First-principles data

When a sheet of Al4TeSe2S is calculated with PBE+D3(BJ), the softest optical mode frequency at q = 0 (negative if unstable) is 58.71 cm⁻¹.
We ran PET-OMat-S+D3(BJ) (machine-learned potential) on InGa3S4 (space group P3m1) and found that its softest optical mode frequency at q = 0 (negative if unstable) is 23.60 cm⁻¹.
When Cu2InGaO4 (space group C2/m) is calculated with DFT-PBEsol, the softest optical mode frequency at q = 0 (negative if unstable) is 94.88 cm⁻¹.
We ran DFT-PBEsol on barium chloride (space group Pnma) and found that its softest optical mode frequency at q = 0 (negative if unstable) is 32.41 cm⁻¹, its mean clamped-ion dielectric constant is 3.394 and its mean long-wavelength refractive index is 1.842. Experimentally, BaCl2 (Pnma) has a refractive index of 1.736 (α).
We ran DFT-PBEsol on MgZnNF (space group P-6m2) (-3% isotropic strain within the (0001) plane) and found that its softest optical mode frequency at q = 0 (negative if unstable) is 133.3 cm⁻¹.
When wurtzite gallium(III) arsenide (-1.2% isotropic strain within the (0001) plane) is calculated with PBE+D3(BJ), the softest optical mode frequency at q = 0 (negative if unstable) is 51.55 cm⁻¹.
When zirconium orthosilicate (space group F-43m) (-1.5% biaxial strain in (110), no Poisson relaxation) is calculated with DFT (LDA), the softest optical mode frequency at q = 0 (negative if unstable) is -109.7 cm⁻¹.
When L12 PdCu3 (space group Pm-3m) (-1% isotropic strain within the (111) plane) is calculated with PET-OMAD-S (machine-learned potential), the softest optical mode frequency at q = 0 (negative if unstable) is 147.0 cm⁻¹.
When TaTiSi2 (space group Cmmm) (-3% isotropic strain within the (001) plane) is calculated with PET-OMat-S (machine-learned potential), the softest optical mode frequency at q = 0 (negative if unstable) is -53.68 cm⁻¹.
We ran DFT (r2SCAN) on TaNbC2 (space group P4/mmm) and found that its softest optical mode frequency at q = 0 (negative if unstable) is 180.1 cm⁻¹.
When In2GaAlAs4 (space group Pmm2) (lattice fixed to that of In2GaAlSb4) is calculated with DFT-PBE, the softest optical mode frequency at q = 0 (negative if unstable) is 54.77 cm⁻¹.
When cubic perovskite CaNbO3 (space group Pm-3m) is calculated with DFT (r2SCAN), the softest optical mode frequency at q = 0 (negative if unstable) is -86.30 cm⁻¹.